{"formula": "MoW₆", "sg": "No. 12", "case": "at 3 GPa", "xc": "r2SCAN", "average volume per atom [Å^3/atom]": 15.8}
{"formula": "Nb₂SSeTe₂", "sg": "No. 156", "case": "ordered P3m1 structure with 4% unlike-atom pairs", "xc": "rev-vdW-DF2", "average DOS within approximately ±0.4 eV of the Fermi level [states/eV per atom]": 0.832, "E_rel (reference: P3m1 ordering, 8% unlike pairs) [meV per atom]": 11.49}
{"formula": "Mo₂RhCo₅", "sg": "No. 38", "xc": "PBEsol", "average volume per atom [Å^3/atom]": 11.6}
{"formula": "Cd₅Sn₃", "sg": "No. 123", "case": "in the unit cell of In₅Sn₃", "xc": "optB88-vdW", "remark": "doubtful", "average DOS within approximately ±0.2 eV of the Fermi level [states/eV per atom]": 0.487}
{"formula": "NbW₃Se₈", "sg": "No. 25", "xc": "rev-vdW-DF2", "average DOS within approximately ±0.4 eV of the Fermi level [states/eV per atom]": 0.316}
{"formula": "AgCdGaTe₃", "sg": "No. 1", "case": "ordered Cm structure with 71% unlike-atom pairs", "xc": "HSE06", "calculated Eg [eV]": 0.72}
{"formula": "V6Ni3Pt", "sg": "Amm2", "xc": "r2SCAN", "longest center-to-vertex distance in the Pt coordination polyhedron [Å]": 2.670}
{"formula": "LaLi₃Al₂", "sg": "No. 191", "case": "under uniaxial strain of +0.5% in the [112̄0] direction", "xc": "r2SCAN", "c-axis length [Å]": 4.812, "density ρ [g/cm³]": 2.835, "shortest Al–X distance (X in the first shell) [Å]": 2.811, "longest center-to-vertex distance in the Al coordination polyhedron [Å]": 3.295}
{"formula": "Ti₃Ag₂Al", "sg": "No. 123", "xc": "EAM (force field)", "average volume per atom [Å^3/atom]": 17.6}
{"formula": "CuBSSe", "sg": "No. 9", "case": "at 8 GPa", "xc": "M05-2X", "calculated Eg [eV]": 4.63}
{"formula": "Na₂MgZrSeS₃", "sg": "No. 6", "xc": "HSE06", "calculated Eg [eV]": 1.74}
{"formula": "InB₃NP₃", "sg": "No. 6", "xc": "HSE12", "average DOS within approximately ±0.2 eV of the Fermi level [states/eV per atom]": 0.111}